Simulation summary

A (100)-oriented surface of PdPtTi2Si2 in Pmn2_1 (7.6 Å thick) was studied in revTPSS (remark: doubtful: it includes the strain energy of another functional's geometry), where its surface energy equals 2.56 J/m².

Within PBEsol, the (110) surface of TiCoCuAl in Pmm2 (8.7 Å film) is found to have a surface energy of 1.70 J/m².

Within PBEsol, a (10-10)-oriented surface of ZnCoTe2 in P-3m1 (10.9 Å thick) is found to have a surface energy of 0.37 J/m².

Within PET-OMAD-S (machine-learned potential), a (110)-oriented surface of AlCuTa2 in Pmmm (4.6 Å thick) is found to have a surface energy of 2.02 J/m².

Measurements on Zr (α (hcp), P63/mmc) find a mean surface energy of 1.9 J/m². A (111)-oriented surface of fcc zirconium (10.3 Å thick) was studied in PBEsol, where its surface energy equals 1.69 J/m².

A (100)-oriented surface of BaTa2O6 (barium metatantalate) in Pbam (6.1 Å thick) was studied in SevenNet-l3i5 (machine-learned potential), where its surface energy equals 0.78 J/m².

Within RPBE, the (11-20) surface of GaAlN2 in P3m1 (6.3 Å film) (remark: doubtful: it includes the strain energy of another functional's geometry) is found to have a surface energy of 1.84 J/m².

Within r²SCAN+rVV10, the (0001) surface of hexagonal La2O3 in P-3m1 (18.6 Å film) (remark: doubtful: it includes the strain energy of another functional's geometry) is found to have a surface energy of 0.98 J/m².